Calculated properties

formula & system & functional & remark & reorganization energy in charge state 0, from the optimized geometry of charge state -1 [eV] & Huang–Rhys factor in charge state 0, starting from the geometry of charge state -1 \\
\hline
baddeleyite-type HfO₂ & point defect Sr_Hf, net spin 0 μB at charge 0 and 1 μB at charge -1, in a metastable form at charge 0 & HSE06 & one charge is never the lowest (negative U); from an extrapolated curve; such values missed their lab check & 2.98 & 66 \\